crystal	space group	system	functional	remark	result
Pt5In(010) surface	Cmmm	17.9-Å-thick slab	GGA-PBEsol	-	work function φ 5.63 eV
MgBeSn2As4(100) surface	I-4	5.8-Å-thick slab	r²SCAN	-	CBM depth below vacuum 4.20 eV
TiNbWN3	P-6	neutral nitrogen vacancy (V_N), cell size N_atoms = 36	r2SCAN+SOC	-	electronic density of states near the Fermi level (within about 0.4 eV) 0.190 states/eV per atom
AlBAs2	P-4m2	-	RS-DDH	-	theoretical maximum gap around the Fermi energy 1.176 eV; theoretical electronic gap between occupied and empty levels 1.176 eV
Ru3Ir2Co	P-3m1	-	SevenNet-l3i5 (machine-learned potential)	-	arithmetic mean of the Voigt and Reuss shear moduli 90.92 GPa; Hill-averaged Young's modulus 241.4 GPa; elastic stiffness constant C11 429.6 GPa; elastic stiffness constant C12 207.9 GPa; elastic stiffness constant C13 123.1 GPa; elastic stiffness constant C33 361.6 GPa
Fe3GeTe2	P63/mmc	free-standing 2D crystal, 2-layer slab	TM	-	electronic density of states near the Fermi level (within about 0.2 eV) 0.509 states/eV per atom; degree of spin polarisation around E_F 25.72 %; maximum local spin moment 2.558 Bohr magnetons
Zn6TeSe5	C2	-	GGA-PBEsol	-	absorption edge at α = 10 μm⁻¹ 2.516 eV; optical reflectivity at a wavelength of 589 nm 34.25 %; real refractive index (589 nm) 3.804; 589 nm extinction coefficient 0.259; real refractive index (193 nm) 1.525; 193 nm extinction coefficient 2.313
TiSn2S2Se4	C2/m	free-standing 2D crystal, 1L	HISS	-	CBM depth below vacuum 5.49 eV
Ba2CaIn2Sb4	C2/m	neutral barium vacancy (V_Ba), cell size N_atoms = 36	HSE12s	-	electronic density of states near the Fermi level (within about 0.4 eV) 0.162 states/eV per atom
Ti3CN2	Cmcm	-	HSE	-	theoretical electronic band gap 0.00 eV
TiFe2Co5(100) surface	I4/mmm	5.8-Å-thick slab	GGA-PBEsol	doubtful	total magnetic moment per atom 1.47 μ_B/atom
Ti4RuPd	P4/mmm	-	GGA-PBEsol	-	average volume per atom 15.1 Å^3/atom
SrRhO6At	P312	-	SCAN	doubtful: the result may owe much to the strain of another method's geometry	theoretical minimum direct band gap 1.204 eV
Y3C	R-3m	(11-20) surface, 3.5 Å film	GGA-PBEsol	-	theoretical electronic band gap 0.00 eV
YSi3	I4/mmm	substitutional bismuth impurity at the yttrium site (Bi_Y) (12-fold site), 1-in-8 replacement	HSE	-	electronic density of states near the Fermi level (within about 0.4 eV) 0.324 states/eV per atom
TlGeI3	Pnma	substitutional lead impurity at the thallium site (Pb_Tl), 1-in-8 replacement	MACE-MPA-0 (machine-learned potential)	-	substitutional energy 0.40 eV
Rh5Cu(101) surface	P4/mmm	10.4-Å-thick slab	r²SCAN	-	surface energy per unit area 2.42 J m-2
NbNi2	-	thin film exposing the (001) face, roughly 11 angstroms thick, using the ordered phase's crystallographic axes, outermost niobium atoms replaced by vanadium	GGA-PBEsol	-	theoretical electronic band gap 0.00 eV
CaScCu2Ga2(11-20) surface	P-3m1	6.4-Å-thick slab	GGA-PBEsol	-	theoretical electronic band gap 0.00 eV
TiPtCuAl(110) surface	F-43m	6.5-Å-thick slab	r²SCAN	-	mean NN distance 2.569 angstrom; distance between the top and bottom atomic planes of the slab 4.376 angstrom; smallest interatomic separation 2.494 angstrom
YCu4Al2	I4/mmm	(101) surface, 11.9 Å film	vdW-DF3-opt2	-	electronic density of states near the Fermi level (within about 0.2 eV) 0.346 states/eV per atom
La2PdCu3Ge4	P-4m2	neutral antisite copper on the lanthanum sublattice (Cu_La), pure-element reservoirs, 30-atom supercell	r2SCAN+SOC	doubtful: it includes the strain energy of another functional's geometry	formation enthalpy 4.85 eV
Rh2Pt9Au	P4/mmm	neutral N interstitial, 24-atom cell, from the pure elements	r²SCAN	-	formation enthalpy 1.97 eV
HfTi2ZrO	P4/mmm	-	HSE12s	doubtful: it includes the strain energy of another functional's geometry	mixing enthalpy with respect to Pm-3m Hf3ZrO and Pm-3m Ti3ZrO 13.02 meV/atom